Simulation summary

Calculations on BaSi2 (C2/m) with DFT (PBEsol) yield a shortest Ba–X distance (X any atom) of 3.377 angstrom.